L12 FeCu3
functional: EAM (force field)
remark: not the ground state
mean atomic volume: 12 Å3/atom

ordered W0.75Mo0.25SeTe0.5S0.5 in Pm
functional: PBE+D3(BJ)
avg. distance from Te to its 3 NNs: 2.710 Å
avg. distance from S to its 3 NNs: 2.415 Å

6H-silicon carbide in P6_3mc, P-for-Si substitution (site 3 of 3), P doping level: 4.17%
functional: PBE
unit-cell parameter a: 3.092 Å
c: 15.15 Å
average of the 4 shortest interatomic distances from the doping site: 1.844 Å
atomic volume change ΔΩ/Ω0: -0.422 %

fcc Fe in Fm-3m, (001) surface, 14.0 Å film
functional: PBE
remark: not the ground state
largest local spin magnetic moment μ_spin: 2.719 Bohr magnetons

Nb3S2O2 in Pm
functional: PBE
unit-cell parameter a: 8.979 Å
unit-cell parameter b: 3.165 Å
c: 9.117 Å
lattice angle β of the conventional cell: 113.9 °

ordered SrTe0.75Se0.25 in Pm-3m
functional: PBE
remark: doubtful: it includes the strain energy of another functional's geometry
E_mix (ref. SrTe and SrSe, both Fm-3m): 26.95 meV/atom

InVC2 in R3m, neutral vacant In site, 28 atoms/cell
functional: PBEsol
remark: doubtful: the moment doesn't fit the electron count, so bands are partly filled on this k-mesh
computed largest energy gap near the Fermi level: 0.275 eV
computed highest occupied to lowest unoccupied eigenvalue gap: 0.000 eV

Ga6Te3SeS2, two-dimensional (2D) nanosheet
functional: LDA
remark: doubtful: it includes the strain energy of another functional's geometry
ΔE_mix vs. isostructural 2D Ga2TeSe and 2D Ga2TeS: -2.068 meV/atom

Li4MgHg2Ge in R3m, neutral Li vacancy (next to 3 Ge, 4 Hg, 4 Li and 3 Mg), 32-atom cell, from the pure elements
functional: PBE
remark: doubtful: it includes the strain energy of another functional's geometry
formation energy: 0.9 eV

ordered W0.5Mo0.5S0.5Te1.5 in P3m1, P-for-S substitution, substitution level 1/4
functional: rev-vdW-DF2
energy of substitution: 1.2 eV

Sn2PtS4Se2 in P3m1, Bi substituting for Se (next to 3 Pt), 1 in 8
functional: PBE+D3(BJ)
remark: doubtful: the moment doesn't fit the electron count, so bands are partly filled on this k-mesh
net magnetic moment of the simulation cell (spin only): 0.697 Bohr magnetons
largest local spin magnetic moment μ_spin: 0.138 Bohr magnetons

(110) ScNbGa2 surface in P4/mmm, 4.1 Å thick film
functional: PBEsol
average nearest-neighbor distance: 2.790 Å
slab thickness between the outermost nuclei: 2.494 Å
minimum interatomic distance: 2.751 Å